{"formula": "AlSnSe2", "sg": "#140", "xc": "MACE-MPA-0 (machine-learned potential)", "shear modulus (Hill average) [GPa]": 21.89, "Young's modulus (Hill average) [GPa]": 53.86, "elastic constant C11 [GPa]": 69.84, "elastic constant C12 [GPa]": 30.36, "elastic constant C13 [GPa]": 4.79, "elastic constant C33 [GPa]": 80.48}
{"formula": "TlMgBiBr6", "sg": "P312", "xc": "PET-OMat-S (machine-learned potential)", "shear modulus (Hill average) [GPa]": 5.38, "Young's modulus (Hill average) [GPa]": 14.28, "elastic constant C11 [GPa]": 28.28, "elastic constant C12 [GPa]": 15.20, "elastic constant C13 [GPa]": 9.39, "elastic constant C33 [GPa]": 13.01}
{"formula": "Ta4WMoRu2", "sg": "Amm2", "xc": "PET-OMAD-S (machine-learned potential)", "shear modulus (Hill average) [GPa]": 102.7, "Young's modulus (Hill average) [GPa]": 270.0, "Poisson's ratio (Hill average)": 0.315, "longitudinal speed of sound in a polycrystal [km/s]": 4.919, "transverse speed of sound in a polycrystal [km/s]": 2.557, "elastic Debye temperature [K]": 338.5}
{"formula": "ZrCo3Al2", "sg": "#123", "xc": "SevenNet-0 (machine-learned potential)", "shear modulus (Hill average) [GPa]": 51.64, "Young's modulus (Hill average) [GPa]": 140.7, "elastic constant C11 [GPa]": 222.1, "elastic constant C12 [GPa]": 146.9, "elastic constant C13 [GPa]": 145.5, "elastic constant C33 [GPa]": 211.5}
{"formula": "BeMg3SeTe3", "sg": "#156", "xc": "PET-MAD-S 1.6 (machine-learned potential)", "shear modulus (Hill average) [GPa]": 16.88, "Young's modulus (Hill average) [GPa]": 44.55, "elastic constant C11 [GPa]": 63.78, "elastic constant C12 [GPa]": 30.09, "elastic constant C13 [GPa]": 25.38, "elastic constant C33 [GPa]": 82.77}
{"formula": "ScZn3GaO6", "sg": "#160", "xc": "PET-MAD-S 1.6+D3(BJ) (machine-learned potential)", "shear modulus (Hill average) [GPa]": 56.43, "Young's modulus (Hill average) [GPa]": 152.4, "elastic constant C11 [GPa]": 256.4, "elastic constant C12 [GPa]": 140.4, "elastic constant C13 [GPa]": 114.3, "elastic constant C33 [GPa]": 277.6}
{"formula": "InAlSn2", "sg": "#123", "xc": "PET-OMAD-S (machine-learned potential)", "remark": "doubtful: it relaxed to a cell whose proportions differ from the given one's by over 8%", "shear modulus (Hill average) [GPa]": 6.97, "Young's modulus (Hill average) [GPa]": 20.01, "elastic constant C11 [GPa]": 63.54, "elastic constant C12 [GPa]": 43.72, "elastic constant C13 [GPa]": 49.07, "elastic constant C33 [GPa]": 54.04}
{"formula": "CdThF6", "sg": "Fm-3m", "xc": "PET-MAD-S 1.6 (machine-learned potential)", "shear modulus (Hill average) [GPa]": 18.82, "Young's modulus (Hill average) [GPa]": 51.76, "elastic constant C11 [GPa]": 159.8, "elastic constant C12 [GPa]": 23.87, "elastic constant C44 [GPa]": 4.77, "Poisson's ratio (Hill average)": 0.375}
{"formula": "Hg3Zn3S4Se2", "sg": "#156", "xc": "PET-MAD-S 1.6 (machine-learned potential)", "shear modulus (Hill average) [GPa]": 19.98, "Young's modulus (Hill average) [GPa]": 53.85, "elastic constant C11 [GPa]": 83.05, "elastic constant C12 [GPa]": 46.06, "elastic constant C13 [GPa]": 40.67, "elastic constant C33 [GPa]": 113.7}
{"formula": "Pb3Sn3S2Se4", "sg": "#164", "xc": "rev-vdW-DF2", "shear modulus (Hill average) [GPa]": 29.02, "Young's modulus (Hill average) [GPa]": 72.77, "elastic constant C11 [GPa]": 85.79, "elastic constant C12 [GPa]": 24.48, "elastic constant C13 [GPa]": 37.36, "elastic constant C33 [GPa]": 73.28}
{"formula": "TaS2IBr", "sg": "#2", "xc": "rVV10", "shear modulus (Hill average) [GPa]": 13.46, "Young's modulus (Hill average) [GPa]": 34.40, "Poisson's ratio (Hill average)": 0.278}
{"formula": "NbCoCuAl", "sg": "F-43m", "xc": "DFT (PBEsol)", "shear modulus (Hill average) [GPa]": 56.80, "Young's modulus (Hill average) [GPa]": 155.2, "elastic constant C11 [GPa]": 231.6, "elastic constant C12 [GPa]": 175.0, "elastic constant C44 [GPa]": 90.27, "Poisson's ratio (Hill average)": 0.367}